Simulation summary

r²SCAN gives an O atom (bonded to 2 In and 1 Ga; 3.50 Å from the defect) at an O vacancy holding one H (charge +1; as H on metal; the missing O was bonded to 3 In; nearest metals In at 1.9 Å, In at 2.1 Å, In at 2.1 Å, Zn at 3.2 Å and Zn at 3.4 Å) in amorphous InGaZnO4 of low density (4.75 g/cm³) (remark: not checked against measurements; a learned potential made the glass; without the cell's charged background, about 0.2 eV higher per unit of positive charge; with the core hole its sign may differ) an initial-state contribution to the O 1s binding energy shift from the average over O atoms in the defect-free film of -0.40 eV and an initial-state oxygen 1s core-electron binding energy minus that of the same atom without the defect of 0.09 eV.